First-principles data

We ran r2SCAN shifted to the HSE06 gap on TlCuZrF7 in Cmcm and found that its refractive index extrapolated to infinite wavelength is 1.59, its electronic contribution to the dielectric constant is 2.54, its optical constant n at 589 nm is 1.61, its birefringence in the long-wavelength limit is 0.040, its Δn at 589 nm is 0.043 and its Abbe value is 60.

We ran r2SCAN meta-GGA on Y7Cu3 in P63mc and found that its yttrium 4d density of states at the Fermi energy per eV per yttrium atom is 0.94 and its copper 3d density of states at the Fermi energy per eV per copper atom is 0.054.